DFT results

WC gives silver aluminum disulfide (AgAlS$_2$) in R$\bar{3}$m, #166 (remark: doubtful: it includes the strain energy of another functional's geometry) a heat of formation of -0.79 eV/atom. DFT (r2SCAN) gives CdGeTeO6 in P-31c a heat of formation of -1.49 eV/atom. DFT (r2SCAN) predicts that Sr$_4$HgPb$_2$ intermetallic in R$\bar{3}$m, #166 has a heat of formation of -0.72 eV/atom. DFT (LDA) predicts that barium selenide (Ba$_2$Se$_3$) in P$\bar{1}$, #2 has a heat of formation of -1.66 eV/atom. MACE-MPA-0 (machine-learned potential) predicts that AsTaTe in P4/nmm, #129 has a heat of formation of -0.22 eV/atom. SevenNet-0 (machine-learned potential) gives W2Mo4AlGa in P-1 (P-1 order) a heat of formation of -0.21 eV/atom. DFT (PBEsol) predicts that AlC$_2$GeMo$_4$ in P$\bar{6}$m2, #187 has a heat of formation of -0.19 eV/atom. hybrid DFT (HSE06) gives Ti4PbSiC2 in P-6m2 a heat of formation of -0.79 eV/atom. DFT (r2SCAN) gives stannite Ag$_2$Se$_4$SiZn in I$\bar{4}$2m, #121 a heat of formation of -0.43 eV/atom. PET-OMAD-S (machine-learned potential) gives PSSb$_2$Sc$_4$ in P4/mmm, #123 a heat of formation of -1.29 eV/atom. DFT (LDA) gives Hf2Ni12Si7 in P-3 (remark: doubtful: it includes the strain energy of another functional's geometry) a heat of formation of -0.71 eV/atom. SevenNet-0 (machine-learned potential) gives TiTa$_4$ intermetallic in Fmmm, #69 a heat of formation of 0.00 eV/atom. DFT (PBEsol) predicts that HgLi$_2$S$_3$SeSi in Cm, #8 has a heat of formation of -0.83 eV/atom. DFT (r2SCAN) predicts that TaW$_7$ intermetallic in C2/m, #12 has a heat of formation of -0.06 eV/atom. DFT (r2SCAN) gives CuTi$_4$Al$_5$ intermetallic in P4/mmm, #123 a heat of formation of -0.42 eV/atom. hybrid DFT (HSE06) gives ordered Mg$_{0.25}$Zn$_{0.75}$Se in Cm, #8 a heat of formation of -1.00 eV/atom. DFT (r2SCAN) gives Pb$_6$SSnTe$_6$ in R3m, #160 a heat of formation of -0.49 eV/atom. DFT (r2SCAN) gives uranium copper arsenide (UCuAs$_2$) in P4/nmm, #129 a heat of formation of -0.69 eV/atom. DFT (PBEsol) predicts that AlGeNaSe$_4$ in I$\bar{4}$, #82 has a heat of formation of -0.67 eV/atom. DFT (PBEsol) gives EuHg intermetallic in Pm$\bar{3}$m, #221 (initialized in the CsCl-type phase) a heat of formation of -0.64 eV/atom. DFT (LDA) gives Ru$_3$Rh$_3$Al$_2$ intermetallic in Pmmm, #47 a heat of formation of -0.21 eV/atom. DFT (LDA) gives BiC$_2$HgZr$_4$ in P$\bar{6}$m2, #187 a heat of formation of -0.76 eV/atom. BEEF-vdW gives Zr$_3$Fe$_2$Cu intermetallic in Cmmm, #65 (remark: doubtful: it includes the strain energy of another functional's geometry) a heat of formation of -0.17 eV/atom. RPA@r²SCAN gives TiPdAl in P63/mmc (remark: doubtful: it includes the strain energy of another functional's geometry) a heat of formation of -0.68 eV/atom.